When the reaction O-SiMeCl2* + NH3 → O-SiMeCl(NH2)* + HCl (co-reactant's ligand exchange; following O-H* + SiMeCl3 → O-SiMeCl2* + HCl; the grafted Si is bonded to one O of the surface) on hydroxylated α-cristobalite SiO₂(101) (single silanols, 4.9 OH/nm²) (slab area 1.63 nm² per cell) is calculated with HSE06-D3(BJ)//r2SCAN+rVV10 with a ωB97M-V cluster correction (remark: r2SCAN+rVV10 missed its lab check on barriers), the Ea (largest rise from a local minimum to a saddle point) is 0.77 eV, the ETS relative to the separated reactants is 0.12 eV, the Eb,rev from an intermediate state is 0.44 eV and the overall barrier Eb (biggest climb from any state to a downstream state, up to and including desorption) is 0.84 eV.
When the etch step (*Ge)2(*GeBr)GeBr + HCl(g) → (*Ge)2GeBrCl + *GeHBr (HCl breaking the Ge-Ge dimer bond) on Ge(100)-(2×1), with one Br on each dimer atom (1.28 nm² cell) is calculated with HSE06-D3(BJ)//r2SCAN+rVV10 (remark: r2SCAN+rVV10 missed its lab check on barriers), the Ea (from the adsorbed state) is 1.98 eV, the barrier height relative to the separated reactants is 1.78 eV and the backward activation energy Ea,b is 1.29 eV.
When the etch step (*Si)SiCl3 + *Ge-Cl → *Si-*Ge + SiCl4(g), where the two that stay were already bonded before the step (SiCl4 leaving, with a neighbour's Cl; once the site has reacted with 2 Cl2) on Si₀.₅Ge₀.₅(100)-(2×1):Cl (one Cl per dimer atom) (starting coordination of the Si site: 3 Cl at 2.05, 2.05, 2.06 Å + 1 Si at 2.46 Å, scissile bond 2.46 Å, A_cell = 1.22 nm²) is calculated with r2SCAN+rVV10 (remark: this method missed its lab check on barriers; includes the strain of a crowded layer; one random arrangement of the alloy), the ΔE‡ is 0.66 eV.